DFT results

[r²SCAN] ordered Sn2.5Si1.5C (Imm2): density of electronic states g(E) within roughly 0.2 eV on either side of the Fermi level = 0.176 states/eV per atom